At the DFT-r2SCAN level, SrF2 (space group Fm-3m) (fluorite-type structure, in shear on (001) along [100], other stresses relaxed) shows a distance between the F-F neighbours that the load stretches most (at 17.5% shear strain) of 2.962 Å, a distance between the F-F neighbours that the load stretches most (at 21% shear strain) of 2.996 Å and a distance between the F-F neighbours that the load stretches most (at 24.5% shear strain) of 3.037 Å.

According to ωB97M-V//ωB97X-D3(BJ), gaseous LaCl(NiPr2) (name: chloro(diisopropylamido)lanthanum) (remark: not checked against measurements) has an adiabatic ionization energy of 4.80 eV.